Computed values

tetragonal Ir2CuZn [P4mm] was studied in PET-OMAD-S (machine-learned potential), where its incompressibility equals 206 GPa.
cubic Ta4AlS8 [F-43m] was studied in GGA-PBEsol, where its incompressibility equals 97 GPa.